| formula | space group | method | result |
|---|---|---|---|
| Rb2NaInBr6 | I4/m | r2SCAN+rVV10 | quadrupole coupling size (Na) 0.882 MHz; highest NQR line (Na) 0.441 MHz; field gradient Vzz (In) 1.89 ×10²¹ V/m²; field gradient's asymmetry (In) 0.00; quadrupole coupling size (In) 35.2 MHz; highest NQR line (In) 5.87 MHz |
| Sr2Pd4GeAs3 | P-4m2 | r²SCAN | quadrupole coupling size (Ge) 55.4 MHz; highest NQR line (Ge) 9.23 MHz |
| Hf2PdZn3 | P6/mmm | r²SCAN | quadrupole coupling size (Zn) 19.4 MHz; highest NQR line (Zn) 5.65 MHz |
| Y3ZnAl2 | P4/mmm | r²SCAN | quadrupole coupling size (Al) 3.16 MHz; highest NQR line (Al) 0.949 MHz |
| CuIn4SbS8 | R3m | r²SCAN | quadrupole coupling size (Sb) 41.3 MHz; highest NQR line (Sb) 12.4 MHz |
| BaSr2AsN | P4/mmm | r2SCAN+rVV10 | quadrupole coupling size (Sr) 174 MHz; highest NQR line (Sr) 28.9 MHz; field gradient Vzz (As) 6.74 ×10²¹ V/m²; field gradient's asymmetry (As) 0.00; quadrupole coupling size (As) 50.7 MHz; highest NQR line (As) 25.3 MHz |
| C4H12N2O6V2 | P21/c | r2SCAN+U+rVV10 | quadrupole coupling size (V) 4.68 MHz; highest NQR line (V) 0.985 MHz |
| MgRh3Ga2 | P4/mmm | r²SCAN | quadrupole coupling size (Ga) 3.19 MHz; highest NQR line (Ga) 1.59 MHz |